Calculated properties

## CdMnSSe [R3m]
r²SCAN results
remark: not the ground state; doubtful: it includes the strain energy of another functional's geometry
formation energy per atom: -0.80 eV/atom

## Sn₄S₅Se₃ [R3m]
LDA results
formation energy per atom: -0.43 eV/atom

## TiMoCo₂Al₄ [Pmm2]
MACE-MPA-0 (machine-learned potential) results
formation energy per atom: -0.25 eV/atom

## HfZr₃O₈ [P-42m]
PBEsol results
remark: doubtful: it includes the strain energy of another functional's geometry
formation energy per atom: -3.54 eV/atom

## Ta₅NbN₆ [Pmm2]
PBEsol results
formation energy per atom: -1.34 eV/atom

## ScGe₂SbTe₅ [P3m1]
LDA results
remark: doubtful: it includes the strain energy of another functional's geometry
formation energy per atom: -0.39 eV/atom

## In₂GeSiO₇ [Cm]
WC results
remark: doubtful: it includes the strain energy of another functional's geometry
formation energy per atom: -1.91 eV/atom

## V₂TlO₄ [Pnma]
PBE+U results
formation energy per atom: -2.07 eV/atom

## VNbN₂ [P321]
PBE results
remark: doubtful: it includes the strain energy of another functional's geometry
formation energy per atom: -1.25 eV/atom

## Ni₅Au₇AgSn₃ [Amm2]
MACE-MPA-0 (machine-learned potential) results
formation energy per atom: 0.03 eV/atom

## ZrTiO₄ [P2/c]
PBE results
formation energy per atom: -3.24 eV/atom
measured: ZrTiO4 (Pbcn): formation enthalpy -2024.1 kJ/mol (298 K)

## CuGaS₂ [P3m1]
LDA results
remark: doubtful: it includes the strain energy of another functional's geometry
formation energy per atom: -0.61 eV/atom